Simulation summary

According to ωB97X-D3(BJ), the gas-phase protonolysis TS for ZrF4 + N2H4 → Zr(NH2NH)F3 + HF (singlet PES) has a magnitude of ν_imag of 50 cm⁻¹ and a Hirshfeld fragment charge (first reactant) of -0.20 e.